First-principles data

α-quartz SiO2(10-10) with 7.6 vicinal silanols per nm², adsorbed product of the step O-H* + SiMe3(NMe2) → O-SiMe3* + HNMe2, 0.76 nm⁻² coverage / r²SCAN on r²SCAN+rVV10 geometries (remark: the product may have lower forms) / ΔVL on adsorption with respect to the adsorbate-free substrate -0.33 eV
bare a-InGaZnO4 surface, reacted GaMe3 (split into C2H6Ga (on O) and CH3 (on Ga)), 0.86 nm⁻² coverage / r²SCAN on r²SCAN+rVV10 geometries (remark: one small patch, and a learned potential made the glass; other products may be lower) / ΔVL on adsorption with respect to the adsorbate-free substrate -0.68 eV